Simulation summary

[MACE-MPA-0+D3(BJ) (machine-learned potential)] Kr in Fm-3m, cubic: volume = 49.0 Å³/atom
[r2SCAN] GaScO3 in R3m: hole mass (harmonic mean over directions) = 0.744 m_e
[LDA] C12H28NiP2Se4 in P2_1/c, monoclinic, at 4.5 GPa: mean electron mass = 1.95 m_e
[rev-vdW-DF2+SOC] Mo3VS8 in P-6m2, hexagonal, at 3 GPa: density of states within about 0.4 eV of the Fermi level = 0.195 states/eV per atom, largest spin moment on one atom = 0.471 μB, largest orbital moment on one atom, in size = 0.000 μB
[r²SCAN+D3(BJ)] C8H8Fe2N8O4S2 in P-1, triclinic, at 0.5 GPa (remark: doubtful: a label or description may not fit the structure that was computed): calculated smallest direct gap = 1.275 eV
[r²SCAN+SOC] Mo4Ag3 in Fmmm (remark: doubtful: it includes the strain energy of another functional's geometry): energy of formation = 0.47 eV/atom
[PET-OMAD-S (machine-learned potential)] Al7PAs2Sb4 in R3m, rhombohedral: energy of formation = -0.22 eV/atom
[LDA] Mn4GeC2As in P-6m2, hexagonal: net moment = 0.65 μB/atom
[r2SCAN] Sr2SiCN4 in C2/m, monoclinic, -2.4% biaxial strain in the (001) plane: mean electron mass = 0.60 m_e
[PET-OMAD-S (machine-learned potential)] NaLa2TaO6 in P21/c, -0.5% biaxial strain in the (001) plane: energy relative to the unstrained cell = 0.363 meV/atom, mean in-plane stress, positive in tension = -0.834 GPa
[PET-OMat-S (machine-learned potential)] Ce2S2Te in P-3m1, trigonal: volume = 29.6 Å³/atom
[PBEsol] ScCu3O6 in Cmmm, -0.5% uniaxial strain along [010]: density of states within about 0.2 eV of the Fermi level = 0.676 states/eV per atom, energy relative to the unstrained cell = 0.210 meV/atom, uniaxial stress, positive in tension = -1.214 GPa